Simulation summary

Formula	Symmetry	System	Method	Remark	Work function [eV]
PdLa2Ge2	C2/m, #12	(010) face, 4.4-Å-thick slab	DFT-r2SCAN	-	2.5
Pt5Cr	P4/mmm, #123	(110) face, 7.7-Å-thick slab	r2SCAN+rVV10	-	5.3
MgSc5N6	C2/m	(010) surface, 14.2 Å film	DFT-HSE06	-	4.3
ZnRhMg	I4/mmm, #139	(001) face, 13.6-Å-thick slab	DFT (LDA)	-	3.5
ZnCu4Ni4	I4/mmm, #139	(001) face, 5.3-Å-thick slab	DFT-r2SCAN	-	4.9
CuCaP2	-	(100)-oriented slab, about 10 Å thick, orientation given in the ordered crystal's axes, with yttrium in place of the outermost calcium	DFT-HSE06	-	4.4
Pd2NpSi2	I4/mmm, #139	(100) face, 6.0-Å-thick slab	DFT-r2SCAN	not the ground state	4.0
NiAgO2	-	(100)-oriented slab, with a thickness of about 10 Å, orientation given in the ordered crystal's own axes	DFT-PBEsol	-	5.3
NiAs-type NbS	P6_3/mmc, #194	(10-10) face, 8.5-Å-thick slab	mBEEF	-	4.2
La2Ir	P-3m1	(10-10) surface, 3.6 Å film	DFT-r2SCAN	-	3.0
AuAsTe	C2/m, #12	(100) face, 11.5-Å-thick slab	r2SCAN+rVV10	-	4.5
CoSe2	-	(100)-oriented slab, approx. thickness 9 Å, S instead of the outermost Se	rMS-RPBEl	-	5.2